Simulation summary

| compound | case | method | remark | result |
|---|---|---|---|---|
| P-4m2 InAlP2 doped with 1.4×10²¹ cm⁻³ Mg (12.5% of the In sites) | ordered alloy, periodically repeated neutral dopants, lattice constants fixed at the undoped r2SCAN values, no SOC | r2SCAN | not checked against measurements | rms hole–impurity matrix element times supercell volume at momentum transfer 0.78 Å⁻¹, 0.21 eV from the band edge 33 eV Å³ |
| mercury-doped GaAs (F-43m) with a dopant concentration of 6.9×10²⁰ atoms/cm³ (3.12% of the gallium replaced) | non-SOC calculation, ordered array of neutral impurities, host at its undoped r2SCAN lattice constants | TASK on r2SCAN geometries | not checked against measurements | rms hole–impurity matrix element times supercell volume at momentum transfer 0.55 Å⁻¹, 0.27 eV from the band edge 120 eV Å³ |
| BAs (F-43m) with Mg on 6.25% of the B sites (2.3×10²¹ cm⁻³) | periodic array of neutral dopants, at the undoped r2SCAN lattice, no spin-orbit coupling | r2SCAN | not checked against measurements | rms hole–impurity matrix element times supercell volume at momentum transfer 0.93 Å⁻¹, 0.52 eV from the band edge 140 eV Å³ |